[DFT-r2SCAN] Zr2MgTi5Ru4 (Imma), far pair: shortest Mg–Mg distance = 5.231 angstrom
[DFT-r2SCAN] Hf2CoSn (010) surface (P2_1/m), 7.2 Å film: mean distance to the closest neighbouring atom = 2.490 angstrom, z_max − z_min of the slab's atomic positions = 6.092 angstrom, minimum atomic pair distance r_min = 2.362 angstrom
[r²SCAN+SOC] AgSn2TeSe3 (R-3m): electronic density of states near the Fermi level (within about 0.4 eV) = 0.411 states/eV per atom
[DFT-r2SCAN] Pd6Pt2In (Immm): density ρ = 13.70 g cm⁻³, mean distance to the closest neighbouring atom = 2.774 angstrom, a-axis lattice constant = 3.922 angstrom, b = 8.372 angstrom, lattice parameter c = 8.444 angstrom, Pt–neighbour distance averaged over the 12 closest atoms = 2.787 angstrom
[DFT-PBEsol] Sc2VIr5B2 (P4/mbm), Mn_{Ir} (4-fold site), 1 in 20 (remark: doubtful): total spin moment per cell = 1.96 μB
[LAK] ZrTaNi4Si4 (Cmmm): calculated band gap = 0.00 eV
[r²SCAN+D4] Ga2Si2O7 (110) surface (C2/m), 14.5 Å film: γ_surf = 0.84 J/m²
[PBEsol+DMFT] TiW3 (Fm-3m): calculated band gap = 0.00 eV
[DFT-PBEsol] SrNiCuZn (R3m), Cd_{Zn}, 1 in 8: electronic density of states near the Fermi level (within about 0.4 eV) = 0.505 states/eV per atom
[DFT-PBEsol] Ta3Al2C (P4132), (001) surface, 8.8 Å film: work function φ = 4.14 eV
[DFT-r2SCAN] AlB3As4 (11-20) surface (R3m), 3.5 Å film: mean distance to the closest neighbouring atom = 2.023 angstrom, z_max − z_min of the slab's atomic positions = 2.841 angstrom, minimum atomic pair distance r_min = 1.959 angstrom
[PET-OMat-S (machine-learned potential)] CaLaPd2As2 (P-3m1): bulk modulus B = 75 GPa
[r²SCAN+rVV10] NiPtBi2 (P-3m1): electronic density of states near the Fermi level (within about 0.2 eV) = 0.526 states/eV per atom, Fermi-surface average of vF = 7.630 10⁵ m/s
[PBEsol+D3(BJ)] In5GaAs3Sb3 (P3m1), neutral In_{i}, 36-atom cell, from the pure elements (remark: doubtful: it includes the strain energy of another functional's geometry): energy of formation = 1.23 eV
[DFT-PBEsol] RuRhZnSn (F-43m), neutral Sn_{Rh}, 32-atom cell: electronic density of states near the Fermi level (within about 0.4 eV) = 0.325 states/eV per atom
[DFT-PBEsol] Zn2Mo3O8 (P6_3mc), Si_{O} (next to 2 Mo and 1 Zn), 1 in 16: electronic density of states near the Fermi level (within about 0.4 eV) = 0.201 states/eV per atom